compound  space group  system  method  result
CaLaFe4Si4  P4/mmm  -  HSE06 hybrid DFT  wavenumber of the lowest-lying optical phonon at the Brillouin zone centre (negative if imaginary) 105.3 cm^-1
W4Mo3  R-3m  -  HSE06 hybrid DFT  wavenumber of the lowest-lying optical phonon at the Brillouin zone centre (negative if imaginary) 145.9 cm^-1
PPdPt2Te  P21/m, monoclinic  -  DFT (PBEsol)  enthalpy of formation -0.32 eV atom⁻¹
Na2ZnSnSe4  I-42m  at 1 GPa  revTPSS  calculated smallest direct gap 1.836 eV